Computed values

| compound | case | method | remark | result |
|---|---|---|---|---|
| (101)-oriented α-cristobalite SiO2 with a single-silanol surface concentration of 4.9 × 10¹⁴ cm⁻² | N atom (in C10H31N5Ta; bonded to 2 C and Ta; one of 4 alike) of reacted Ta(NMe2)5 (turned into C10H31N5Ta (with H from the slab, on O)), adsorption density 0.61 nm⁻² | HSE06 ΔSCF on r2SCAN+rVV10 geometries | its lab check passed, but had no case like this; other products may be lower | core-level N 1s binding energy (from the vacuum level of the adsorbate-free surface, calibrated to one measured line) 403.27 eV |
| a-Si3N4 with 4.3 NH2/nm² and 4.3 NH/nm² | surface N atom (bonded to H and Si, and to Hf of the adsorbate; 0.8 Å below the adsorbate-free surface's top heavy atom) beside the adsorbed product of the step N-H* + Hf(NMe2)4 → N-Hf(NMe2)3* + HNMe2, adsorption density 0.86 nm⁻² | r2SCAN ΔSCF on r2SCAN+rVV10 geometries | its lab check passed, but had no case like this; one small patch, and a learned potential made the glass; the surface is metastable, as it has a lower form; the product may have lower forms | core-level N 1s binding energy (from the vacuum level of the adsorbate-free surface, calibrated to one measured line) 401.10 eV; core-level N 1s binding-energy shift (relative to the substrate's own line) 0.09 eV; initial-state part of the N 1s shift (relative to the substrate's own line) 0.05 eV; final-state (screening) part of the N 1s shift (relative to the substrate's own line) 0.04 eV |